Simulation summary

vdW-DF3-opt2 run on alpha-SnS (Pnma, #62) finished: crystallographic density Dx = 5.13 g/cm³, energy relative to competing phases = -122 meV atom⁻¹; vs experiment: density 5.22 g/cm³ (orthorhombic, 298 K)
hybrid DFT (HSE06) run on Ca3Zn3W2O12 (Ia-3d) finished: theoretical minimum direct band gap = 4.42 eV, theoretical SOC-corrected band gap = 4.37 eV
r2SCAN with independent particles and HSE06's gap run on Sb4O5 (Imm2, #44) finished: ion-clamped dielectric constant within the independent-particle approximation (IPA) = 4.67, constringence = 10.7, spread in the absorption edge across light polarizations = 0.07 eV, theoretical maximum solar cell efficiency for a film 500 nm thick = 2.8 %, linear absorption coefficient at a wavelength of 589 nm = 0.00 per μm
PBEsol, at 300 K with vibrations run on LuRhPdGe2 (I-4m2) finished: atomic volume at 300 K with phonon contributions (PBEsol) = 17.21 Å^3/atom
r2SCAN+rVV10 run on Ba2PI (R-3m) finished: electron effective mass = 0.47 mₑ
DFT (r2SCAN) run on SrSn5 (P6/mmm) finished: formation energy from the elements = -0.20 eV per atom
DFT (r2SCAN) run on SrMg4P (Cmcm) finished: hyperbolic window width ΔE = 0.00 eV, chroma = 1, CIELAB lightness = 85, a* = 0.00, CIELAB b* = 1, lowest plasma energy Ep over electric-field directions = 1.74 eV
r2SCAN with spin-orbit coupling run on PtGeSe (Pca2_1, #29) finished: r2SCAN spin splitting at the conduction band minimum = 76 meV, valence-band-edge spin splitting calculated with r²SCAN = 57 meV, ΔE_valley (VBM, r2SCAN) = 0.000 meV
hybrid DFT (HSE06) run on Ge2TeI2 (R-3m) finished: theoretical minimum direct band gap = 1.68 eV
hybrid DFT (HSE06) run on cubic Ca3AsN finished: theoretical minimum direct band gap = 1.50 eV
r2SCAN+rVV10 run on LiSb (P4/mmm, #123) finished: theoretical band gap Eg = 0.00 eV
DFT (r2SCAN) run on half-Heusler PdMgSb (F-43m, #216) finished: minimum over directions of the r2SCAN phonon-limited resistivity ρ at 300 K = 10.36 μΩ·cm, resistivity anisotropy ρ_max/ρ_min (r2SCAN) = 1, phonon-limited resistivity at 77 K from the Ziman formula (r2SCAN) = 1.82 μΩ·cm, r2SCAN relative temperature coefficient of the electron-phonon resistivity, d(ln ρ)/dT, at 300 K = 0.36 % per K, electron transport lifetime τtr at 300 K (Drude model, r2SCAN) = 12.0 fs, r2SCAN plasma frequency = 6.28 eV